DFT results

Q: What does r2SCAN give for VRhGa2 (space group P4/mmm)?
A: The maximum magnetic moment on an individual atom is 2.00 μ_B and the energy change from FM to the most stable non-FM ordering is -267 meV per magnetic atom.

Q: What does r2SCAN+rVV10 give for GaRuO₄ (space group P2₁/c, no. 14)?
A: The maximum magnetic moment on an individual atom is 1.40 μ_B, the magnetisation μ0M is 0.00 T and the energy change from FM to the most stable non-FM ordering is -159.9 meV per magnetic atom.

Task: estimate the HSE06 result for MnScN₂ (space group I4₁/amd, no. 141).
Answer: maximum magnetic moment on an individual atom 3.34 μ_B, magnetisation μ0M 0.00 T and energy change from FM to the most stable non-FM ordering -87 meV per magnetic atom

Task: estimate the r2SCAN+rVV10 result for YCuNiS₄ (space group P3m1, no. 156) (remark: the magnetic order is undecided).
Answer: maximum magnetic moment on an individual atom 1.29 μ_B and magnetisation μ0M 0.00 T